## Ca3Ga4O9 [Cmm2]
HSE results
electron complexity factor (HSE06): 1
effective mass m* of electrons along the axis of smallest mass from the HSE06 hybrid functional: 0.37 m₀
largest principal electron effective mass (HSE06): 0.40 m₀
smallest HSE06 direct gap between the first and second conduction bands near the band edge: 1.53 eV
assured Fermi surface complexity factor for electrons from HSE06: 1
assured HSE06 electron DOS effective mass: 0.38 m₀

## Zr2TaC2 [C2/c]
r²SCAN results
atomic volume: 14.8 Å3/atom